First-principles data

hexagonal ditantalum silicide (space group P6<sub>3</sub>/mmc) by rSCAN => electronic DOS in a window of about ±0.2 eV centered on the Fermi energy 0.686 states/eV per atom
AlGaTe3 (space group Cc), +2% biaxial strain in the (100) plane, other dimensions held by DFT (LDA) => calculated minimum direct band gap 0.554 eV
tetragonal CaMgAu<sub>2</sub>Si (space group I-4m2), same cell size and shape as CaMgAu<sub>2</sub>Al by DFT-PBEsol => ρ(300 K) 29.8 μΩ cm
monoclinic ordered PbSnS<sub>1.5</sub>Se<sub>0.5</sub> (space group Pm) by DFT-PBEsol => compression modulus 55 GPa
InGa5BAs7 (space group R3m), -3% uniaxial strain along [0001] by vdW-DF2 => calculated bandgap 0.00 eV
GaNbO4 (space group P2/c) by DFT-PBEsol => CBM effective mass 1.05 m0
rhombohedral La<sub>2</sub>PSe (space group R-3m) by DFT (r2SCAN) => formation energy -2.13 eV atom⁻¹
tetragonal HfPtCu<sub>2</sub> (space group P4/mmm) by HSE12s => average volume per atom 15.5 Å³ per atom
monoclinic ScInZn<sub>2</sub>Rh<sub>2</sub>O<sub>8</sub> (space group C2/m) by DFT-PBEsol => formation energy -1.62 eV atom⁻¹
tetragonal CoAuNi (space group I4mm) by BLYP => formation energy 0.13 eV atom⁻¹
Rh7Co (space group Fm-3m) by DFT (r2SCAN) (remark: not the ground state) => net magnetization 0.50 μB per atom
hexagonal ZrOsSn (space group P-62m) by DFT-PBEsol => electronic DOS in a window of about ±0.2 eV centered on the Fermi energy 0.440 states/eV per atom, shear modulus (VRH average) 65.39 GPa, isotropic Young's modulus in the Voigt–Reuss–Hill (VRH) scheme 173.3 GPa, elastic constant C<sub>11</sub> 292.4 GPa, elastic constant C<sub>12</sub> 127.9 GPa, elastic constant C<sub>13</sub> 133.3 GPa
cubic CaSn<sub>3</sub>Se<sub>4</sub> (space group Pm-3m) by hybrid DFT (HSE06) => calculated bandgap 0.00 eV
orthorhombic Ag<sub>2</sub>HgPbS<sub>2</sub>Te<sub>2</sub> (space group Fmm2) by DFT-PBEsol (remark: without LO-TO splitting) => top zone-centre optical mode 253 1/cm
cubic PdMn<sub>7</sub> (space group Fm-3m), (001)-plane biaxial strain: -3% by HISS (remark: doubtful: the cells may be in different spin or electronic states, so their differences needn't come from the stated change) => net magnetization 2.33 μB per atom
cubic NbTa<sub>2</sub> (space group Fd-3m), same cell size and shape as ZrTa<sub>2</sub> by DFT-PBEsol => electronic DOS in a window of about ±0.2 eV centered on the Fermi energy 1.380 states/eV per atom, free-carrier plasma energy averaged over all directions 3.446 eV, ⟨ρλ⟩ (orientational average) 10.77 10⁻¹⁶ Ω m²